Relaxed structures from a DFT study of interstitial O at the C core of the 90° Shockley partial in SiC (F-43m)

They can include metastable forms and reference structures, such as a clean host or a free molecule. Learned potentials proposed many of the starting structures, and made any amorphous part.

The defect in the dipole's cell (C288OSi288), relaxed in r2SCAN:
577
Lattice="15.0888 -15.1411 0.0158 16.9147 15.1411 -0.0209 0 0 12.3218" pbc="T T T"
C 15.72 -12.925 0.029
Si 17.466 -12.283 0.023
C 12.058 -10.415 0.023
C 17.4 -10.395 0.013
Si 13.84 -9.778 0.018
C 8.443 -7.886 0.022
C 13.824 -7.883 0.011
Si 15.608 -7.254 0.007
Si 10.241 -7.243 0.009
C 15.641 -5.363 0.003
Si 22.704 -4.776 0.008
Si 6.603 -4.699 0.015
C 22.759 -2.89 0.009
C 27.858 -2.915 0.021
C 6.528 -2.807 0.011
Si 2.883 -2.197 0.023
C 14.282 -0.313 -0.002
C 29.396 -0.34 0.01
Si 0.835 0.322 0.033
Si 27.609 0.256 -0.002
Si 6.055 0.361 0.022
C 27.275 2.153 0.036
Si 29.054 2.829 0.017
C 18.151 4.735 -0.006
C 23.546 4.677 0.022
C 12.865 4.77 -0.005
Si 25.353 5.326 0.01
Si 14.628 5.382 -0.005
Si 19.948 5.356 -0.002
C 14.636 7.259 -0.001
C 19.967 7.252 0
Si 11.106 7.856 0.004
Si 16.401 7.89 -0.002
Si 21.758 7.88 0.004
C 11.087 9.717 0.026
C 16.367 9.775 0
C 21.735 9.783 -0.002
Si 12.835 10.36 0.002
Si 18.131 10.409 -0.001
C 18.04 12.297 0.001
Si 14.486 12.907 0.002
Si 24.53 -2.276 0.114
C 2.634 -0.309 0.052
Si 10.909 0.503 0.136
Si 23.529 2.755 0.053
C 25.158 -0.48 0.729
Si 8.812 0.507 1.167
C 26.637 -0.493 1.419
C 20.034 -10.366 1.531
C 16.491 -7.884 1.546
C 21.777 -7.88 1.531
Si 18.261 -7.25 1.541
Si 23.547 -7.292 1.537
C 12.963 -5.353 1.549
C 18.288 -5.368 1.537
C 23.543 -5.445 1.541
Si 20.062 -4.753 1.533
Si 9.367 -4.663 1.512
Si 14.766 -4.73 1.544
C 20.137 -2.867 1.525
C 14.868 -2.837 1.544
C 9.409 -2.734 1.451
Si 21.908 -2.27 1.526
Si 11.333 -2.152 1.526
Si 16.68 -2.204 1.534
C 22.135 -0.376 1.461
C 16.901 -0.316 1.529
Si 18.708 0.317 1.506
C 3.268 2.229 1.544
C 13.643 2.221 1.534
C 18.942 2.204 1.526
C 8.448 2.321 1.466
Si 20.776 2.819 1.531
Si 4.987 2.905 1.521
Si 10.199 2.949 1.521
Si 15.419 2.853 1.534
C 15.493 4.739 1.535
C 20.839 4.717 1.541
C 26.243 4.663 1.549
C 10.22 4.798 1.531
Si 6.699 5.404 1.504
Si 11.989 5.384 1.535
Si 17.273 5.371 1.535
C 11.99 7.246 1.543
C 22.668 7.249 1.549
C 17.291 7.26 1.538
Si 13.75 7.876 1.541
Si 19.072 7.892 1.54
C 13.717 9.752 1.548
C 19.045 9.786 1.54
Si 15.468 10.396 1.542
Si 20.825 10.428 1.539
C 15.379 12.28 1.543
Si 17.118 12.93 1.541
C 16.902 14.821 1.546
C 13.06 -12.936 1.572
Si 14.822 -12.296 1.567
C 14.742 -10.406 1.558
Si 11.133 -9.806 1.562
Si 16.509 -9.771 1.552
C 11.13 -7.888 1.553
Si 12.929 -7.255 1.552
Si 7.546 -7.234 1.563
C 7.551 -5.301 1.552
Si 25.293 -4.834 1.595
C 3.832 -2.816 1.565
Si 26.978 -2.336 1.572
Si 5.616 -2.146 1.575
C 5.348 -0.258 1.622
C 11.75 -0.3 1.587
Si 3.494 0.343 1.578
Si 13.491 0.33 1.554
Si 30.19 0.31 1.554
C 24.365 2.114 1.645
Si 26.273 2.725 1.568
Si 22.65 5.327 1.562
C 25.265 -2.995 1.666
Si 23.885 0.243 1.836
C 9.089 -0.277 2.893
Si 8.6 -2.105 3.024
C 19.522 -0.333 3.047
Si 21.316 0.268 2.999
Si 27.426 0.26 3.034
Si 7.58 2.948 3.015
C 7.581 4.803 3.039
C 15.723 -12.926 3.105
Si 17.47 -12.286 3.102
C 12.052 -10.423 3.1
C 17.398 -10.402 3.092
Si 13.837 -9.783 3.096
Si 19.151 -9.761 3.082
C 8.442 -7.888 3.102
C 13.823 -7.888 3.09
C 19.131 -7.888 3.08
Si 15.606 -7.257 3.086
Si 20.893 -7.276 3.072
Si 10.236 -7.234 3.09
C 15.641 -5.366 3.082
C 20.897 -5.418 3.073
C 10.255 -5.305 3.075
Si 22.663 -4.852 3.07
Si 12.078 -4.705 3.088
Si 17.425 -4.736 3.077
Si 6.654 -4.64 3.099
C 22.662 -3.027 3.058
C 27.851 -2.904 3.118
C 12.159 -2.806 3.096
C 17.522 -2.848 3.072
C 6.649 -2.672 3.098
Si 2.875 -2.199 3.099
Si 14.015 -2.191 3.088
Si 19.308 -2.223 3.062
C 2.636 -0.308 3.1
C 14.28 -0.306 3.111
C 29.29 -0.337 3.059
Si 0.836 0.323 3.093
Si 10.86 0.347 3.089
Si 16.08 0.326 3.086
C 11.013 2.239 3.056
C 16.274 2.214 3.074
C 21.642 2.157 3.086
C 27.248 2.159 3.089
C 5.825 2.352 3.073
Si 18.073 2.847 3.07
Si 29.041 2.818 3.082
Si 12.787 2.856 3.07
C 12.846 4.736 3.074
C 18.154 4.739 3.075
C 23.542 4.679 3.126
Si 25.352 5.324 3.093
Si 9.343 5.401 3.066
Si 14.617 5.366 3.076
Si 19.951 5.364 3.08
C 14.63 7.247 3.08
C 9.339 7.254 3.07
C 19.976 7.267 3.081
Si 11.109 7.848 3.086
Si 16.398 7.885 3.079
Si 21.772 7.904 3.086
C 11.092 9.702 3.104
C 16.365 9.771 3.081
C 21.765 9.826 3.08
Si 12.832 10.36 3.094
Si 18.129 10.407 3.08
C 18.035 12.295 3.078
Si 14.472 12.915 3.078
Si 24.344 -2.357 3.186
Si 6.019 0.501 3.223
Si 23.513 2.76 3.164
C 23.804 -0.527 3.608
Si 8.108 0.511 4.254
C 22.282 -0.512 4.369
C 13.048 -12.936 4.641
Si 14.815 -12.301 4.643
C 14.738 -10.409 4.637
C 20.031 -10.364 4.631
Si 11.151 -9.787 4.64
Si 16.506 -9.775 4.632
C 11.139 -7.878 4.629
C 16.487 -7.888 4.627
C 21.776 -7.881 4.614
Si 12.934 -7.251 4.629
Si 18.256 -7.257 4.62
Si 23.546 -7.287 4.624
Si 7.545 -7.237 4.642
C 12.969 -5.354 4.623
C 18.28 -5.377 4.617
C 23.539 -5.431 4.625
C 7.55 -5.305 4.638
Si 20.051 -4.771 4.61
Si 25.298 -4.834 4.649
Si 9.364 -4.666 4.627
Si 14.771 -4.731 4.623
C 20.118 -2.894 4.603
C 3.813 -2.834 4.633
C 14.878 -2.841 4.621
C 9.401 -2.736 4.622
Si 21.884 -2.339 4.573
Si 26.959 -2.266 4.646
Si 16.689 -2.204 4.615
Si 5.579 -2.147 4.636
C 26.699 -0.373 4.627
C 16.924 -0.318 4.615
Si 13.424 0.342 4.646
Si 18.723 0.317 4.594
Si 30.166 0.311 4.61
C 3.258 2.228 4.632
C 13.63 2.224 4.617
C 18.937 2.207 4.61
C 8.439 2.322 4.551
Si 20.761 2.823 4.61
Si 4.981 2.909 4.625
Si 10.194 2.904 4.595
Si 15.415 2.851 4.613
C 15.49 4.738 4.617
C 20.835 4.722 4.622
C 26.276 4.702 4.63
C 10.216 4.77 4.602
Si 22.643 5.342 4.643
Si 6.699 5.4 4.59
Si 11.985 5.371 4.615
Si 17.271 5.369 4.616
C 11.99 7.234 4.621
C 17.289 7.258 4.619
C 22.664 7.256 4.631
Si 13.75 7.872 4.622
Si 19.07 7.888 4.622
C 13.72 9.746 4.626
C 19.04 9.78 4.619
Si 15.468 10.4 4.62
Si 20.818 10.419 4.62
C 15.379 12.287 4.617
Si 17.119 12.933 4.616
C 16.904 14.825 4.605
C 25.261 -2.964 4.677
Si 11.29 -2.154 4.652
C 5.169 -0.284 4.689
C 11.567 -0.268 4.694
Si 3.426 0.334 4.659
C 24.549 2.111 4.719
Si 26.352 2.799 4.655
Si 24.936 0.24 4.763
C 7.829 -0.285 5.963
Si 21.485 0.259 6.03
Si 19.329 -2.221 6.142
Si 8.32 -2.139 6.097
C 19.615 -0.338 6.09
C 29.368 -0.33 6.149
Si 16.081 0.325 6.147
C 21.68 2.157 6.119
C 5.877 2.257 6.149
Si 18.072 2.845 6.15
Si 7.589 2.936 6.103
C 7.58 4.793 6.125
Si 9.344 5.39 6.141
C 9.341 7.247 6.147
C 15.714 -12.927 6.186
Si 17.461 -12.286 6.182
C 12.059 -10.417 6.182
C 17.397 -10.398 6.173
Si 13.84 -9.779 6.179
Si 19.148 -9.744 6.164
C 8.444 -7.889 6.183
C 13.824 -7.883 6.172
C 19.134 -7.872 6.161
Si 15.608 -7.255 6.168
Si 20.9 -7.261 6.154
Si 10.242 -7.245 6.171
C 15.642 -5.363 6.165
C 20.912 -5.391 6.155
C 10.271 -5.331 6.155
Si 22.678 -4.811 6.163
Si 6.602 -4.698 6.178
Si 12.088 -4.717 6.164
Si 17.428 -4.734 6.159
C 22.704 -2.936 6.15
C 27.847 -2.894 6.171
C 6.528 -2.806 6.173
C 12.191 -2.824 6.161
C 17.533 -2.844 6.155
Si 24.438 -2.407 6.209
Si 2.88 -2.196 6.183
Si 14.027 -2.197 6.161
O 24.464 -0.611 6.243
C 2.625 -0.308 6.206
C 14.284 -0.313 6.161
Si 0.82 0.321 6.184
Si 27.539 0.262 6.207
Si 6.055 0.361 6.184
C 16.271 2.214 6.154
C 27.28 2.164 6.18
C 11.069 2.349 6.151
Si 23.532 2.758 6.19
Si 29.053 2.825 6.173
Si 12.82 2.902 6.156
C 18.15 4.735 6.157
C 23.551 4.674 6.177
C 12.866 4.768 6.159
Si 25.357 5.322 6.174
Si 14.627 5.383 6.158
Si 19.947 5.356 6.162
C 14.636 7.26 6.162
C 19.967 7.252 6.163
Si 11.109 7.849 6.158
Si 16.401 7.893 6.16
Si 21.757 7.883 6.17
C 11.091 9.707 6.164
C 16.366 9.778 6.161
C 21.734 9.785 6.163
Si 12.831 10.375 6.161
Si 18.13 10.411 6.16
C 18.037 12.299 6.159
Si 14.476 12.923 6.155
Si 10.908 0.504 6.298
Si 8.812 0.508 7.329
C 9.409 -2.735 7.612
C 22.175 -0.371 7.626
C 8.448 2.322 7.628
C 13.058 -12.936 7.731
Si 14.818 -12.298 7.727
C 14.742 -10.406 7.719
C 20.034 -10.364 7.692
Si 11.137 -9.81 7.724
Si 16.509 -9.771 7.713
C 11.131 -7.891 7.714
C 16.493 -7.883 7.708
C 21.778 -7.876 7.692
Si 12.93 -7.255 7.713
Si 23.548 -7.285 7.701
Si 7.547 -7.239 7.725
Si 18.262 -7.25 7.703
C 12.965 -5.353 7.71
C 18.291 -5.367 7.7
C 23.546 -5.431 7.7
C 7.551 -5.304 7.713
Si 20.064 -4.751 7.697
Si 25.308 -4.835 7.716
Si 9.367 -4.665 7.673
Si 14.769 -4.729 7.706
C 25.292 -2.98 7.717
C 20.15 -2.865 7.69
C 3.83 -2.815 7.725
C 14.874 -2.836 7.706
Si 21.924 -2.265 7.699
Si 11.334 -2.152 7.687
Si 16.69 -2.203 7.695
Si 26.99 -2.228 7.722
Si 5.614 -2.146 7.736
C 26.821 -0.419 7.711
C 11.75 -0.299 7.748
C 16.924 -0.316 7.681
Si 24.012 0.193 7.735
Si 3.488 0.343 7.736
Si 13.492 0.33 7.715
Si 18.746 0.311 7.651
Si 30.181 0.307 7.712
C 24.405 2.049 7.725
C 3.265 2.23 7.704
C 13.643 2.222 7.697
C 18.956 2.199 7.681
Si 26.303 2.699 7.722
Si 20.791 2.805 7.683
Si 4.985 2.905 7.682
Si 15.419 2.854 7.696
Si 10.199 2.951 7.683
C 15.493 4.74 7.697
C 20.846 4.706 7.697
C 26.249 4.65 7.71
C 10.22 4.8 7.693
Si 22.658 5.313 7.723
Si 6.699 5.406 7.666
Si 11.988 5.387 7.697
Si 17.272 5.372 7.697
C 22.67 7.24 7.711
C 11.989 7.251 7.703
C 17.29 7.261 7.7
Si 13.748 7.883 7.7
Si 19.071 7.892 7.702
C 13.714 9.76 7.703
C 19.043 9.787 7.702
Si 15.464 10.405 7.701
Si 20.823 10.429 7.702
C 15.374 12.288 7.698
Si 17.114 12.934 7.698
C 16.901 14.823 7.699
C 5.344 -0.257 7.781
C 9.089 -0.277 9.054
Si 19.154 -9.756 9.243
C 19.137 -7.881 9.241
Si 15.609 -7.255 9.248
Si 20.901 -7.264 9.235
C 15.645 -5.364 9.244
C 20.912 -5.401 9.236
C 10.256 -5.307 9.235
Si 22.678 -4.82 9.241
Si 12.078 -4.706 9.249
Si 17.429 -4.733 9.24
C 22.719 -2.974 9.234
C 17.531 -2.846 9.235
Si 14.017 -2.19 9.248
Si 19.321 -2.221 9.227
Si 8.599 -2.105 9.185
C 19.536 -0.335 9.204
Si 10.86 0.348 9.25
Si 16.09 0.326 9.239
Si 21.329 0.279 9.162
Si 27.512 0.263 9.221
C 11.013 2.24 9.217
C 16.279 2.214 9.232
C 21.659 2.153 9.243
C 5.825 2.354 9.234
Si 18.08 2.843 9.226
Si 29.047 2.823 9.248
Si 12.786 2.859 9.231
Si 7.579 2.951 9.176
C 12.845 4.74 9.236
C 18.157 4.736 9.233
C 7.582 4.807 9.2
Si 9.344 5.407 9.228
Si 14.617 5.369 9.236
Si 19.955 5.358 9.237
C 9.34 7.262 9.232
C 14.628 7.25 9.239
C 19.977 7.263 9.239
Si 11.106 7.865 9.243
Si 16.396 7.887 9.239
Si 21.773 7.898 9.245
C 16.362 9.773 9.24
C 21.765 9.823 9.24
Si 12.831 10.379 9.247
Si 18.126 10.409 9.24
C 18.032 12.296 9.238
Si 14.478 12.929 9.242
C 15.722 -12.925 9.267
Si 17.47 -12.285 9.263
C 12.06 -10.418 9.263
C 17.4 -10.399 9.253
Si 13.84 -9.78 9.257
C 8.443 -7.896 9.262
C 13.826 -7.885 9.252
Si 10.237 -7.237 9.25
Si 6.654 -4.642 9.259
C 27.853 -2.894 9.266
C 12.16 -2.806 9.256
C 6.648 -2.673 9.258
Si 24.49 -2.436 9.288
Si 2.873 -2.198 9.259
C 24.315 -0.642 9.292
C 2.635 -0.307 9.26
C 14.286 -0.306 9.267
C 29.371 -0.325 9.267
Si 0.835 0.322 9.252
C 27.268 2.168 9.262
Si 23.547 2.692 9.313
C 23.56 4.637 9.272
Si 25.36 5.311 9.252
C 11.086 9.727 9.254
Si 6.017 0.502 9.382
Si 8.108 0.512 10.414
C 23.584 -0.465 10.508
C 22.126 -0.416 10.688
C 8.439 2.323 10.711
C 13.056 -12.934 10.815
Si 14.82 -12.296 10.808
C 14.742 -10.405 10.8
C 20.033 -10.36 10.792
Si 11.154 -9.783 10.801
Si 16.509 -9.771 10.794
C 11.141 -7.875 10.791
C 16.492 -7.884 10.788
C 21.781 -7.873 10.775
Si 18.261 -7.251 10.782
Si 23.549 -7.274 10.787
Si 7.546 -7.241 10.8
Si 12.936 -7.249 10.79
C 12.97 -5.353 10.784
C 18.288 -5.371 10.78
C 23.548 -5.417 10.79
C 7.55 -5.307 10.798
Si 20.061 -4.76 10.776
Si 25.307 -4.817 10.828
Si 9.364 -4.667 10.787
Si 14.771 -4.73 10.783
C 20.137 -2.884 10.771
C 3.812 -2.834 10.793
C 14.878 -2.841 10.78
C 9.401 -2.737 10.782
Si 21.912 -2.316 10.771
Si 26.984 -2.264 10.804
Si 11.29 -2.154 10.811
Si 16.688 -2.204 10.774
Si 5.579 -2.147 10.796
C 26.773 -0.379 10.799
C 5.169 -0.284 10.85
C 16.921 -0.318 10.772
Si 3.426 0.335 10.82
Si 13.427 0.342 10.803
Si 18.717 0.317 10.754
Si 30.212 0.313 10.786
C 3.259 2.23 10.793
C 13.631 2.224 10.775
C 18.941 2.205 10.768
Si 20.768 2.82 10.772
Si 26.358 2.801 10.81
Si 4.982 2.912 10.786
Si 10.194 2.906 10.755
Si 15.417 2.85 10.771
C 15.491 4.738 10.775
C 20.838 4.718 10.779
C 26.283 4.707 10.795
C 10.216 4.772 10.762
Si 22.652 5.32 10.796
Si 6.701 5.405 10.752
Si 11.982 5.379 10.775
Si 17.272 5.368 10.774
C 11.985 7.247 10.781
C 22.668 7.244 10.785
C 17.289 7.257 10.778
Si 13.748 7.875 10.78
Si 19.07 7.887 10.78
C 13.718 9.747 10.783
C 19.039 9.779 10.779
Si 15.467 10.399 10.781
Si 20.818 10.418 10.779
C 15.382 12.284 10.782
Si 17.123 12.933 10.781
C 16.932 14.826 10.783
C 25.298 -2.968 10.863
C 11.568 -0.268 10.853
C 24.57 2.12 10.899
Si 25.057 0.261 11.31
C 7.829 -0.285 12.123
Si 19.151 -9.74 12.325
C 19.139 -7.866 12.322
Si 20.908 -7.25 12.316
C 20.93 -5.375 12.318
C 10.27 -5.33 12.315
Si 12.087 -4.716 12.324
Si 17.427 -4.734 12.32
C 12.189 -2.824 12.321
C 17.525 -2.845 12.315
Si 14.025 -2.197 12.32
Si 19.317 -2.218 12.306
Si 8.32 -2.139 12.257
C 19.551 -0.331 12.283
Si 16.076 0.325 12.306
Si 21.369 0.284 12.258
C 16.271 2.213 12.313
C 21.659 2.17 12.302
C 5.877 2.257 12.31
C 11.069 2.349 12.31
Si 18.071 2.845 12.309
Si 7.589 2.937 12.263
Si 12.821 2.903 12.315
C 7.58 4.793 12.285
Si 9.345 5.391 12.301
C 9.342 7.246 12.307
